Within HSE, Mg3Zn3S5Se [Cm] is found to have a formation enthalpy of -1.2 eV atom⁻¹. Ac4Cu4O4SeS3 [I4mm] was studied in GGA-PBEsol, where its formation enthalpy equals -2.1 eV atom⁻¹.